Simulation summary

* BaPbZr2O6 (Amm2): PBEsol energy of formation -2.99 eV per atom
* CuGeSr2 (R3m): PBEsol energy of formation -0.37 eV per atom
* Se8Te2Zr5 (P3m1): rev-vdW-DF2 energy of formation -1.27 eV per atom
* In2Pd3Sn3 (R-3m): r2SCAN energy of formation -0.14 eV per atom
* BiCu2InNi2 (P-6m2): r2SCAN energy of formation 0.15 eV per atom
* As3Nb2PSi4V2 (I4mm): AM05 (remark: doubtful: it includes the strain energy of another functional's geometry) energy of formation -0.61 eV per atom
* AlGaO8PtTl6 (F-43m): PBEsol energy of formation -1.18 eV per atom
* CRuY2Zn (P4/mmm): PBEsol energy of formation -0.41 eV per atom
* HgS3Se2Zn4 (Imm2): PET-OMat-S (machine-learned potential) energy of formation -0.63 eV per atom
* AgCrHf2 (P4/mmm): revTPSS energy of formation 0.01 eV per atom
* Al2In3NSb4 (C2): PBEsol energy of formation -0.12 eV per atom
* Cl4FIn2Ti (P4/mmm): SevenNet-l3i5 (machine-learned potential) energy of formation -1.57 eV per atom
* AsIn4N2P (Cm): HSE06 (remark: doubtful: it includes the strain energy of another functional's geometry) energy of formation 0.08 eV per atom
* C9H10As2 (P2_1): rVV10 energy of formation 0.10 eV per atom
* Ge4HfNi6 (P-6m2): WC energy of formation -0.42 eV per atom
* NaPb2S4Y (P2/m): HSE06 energy of formation -1.24 eV per atom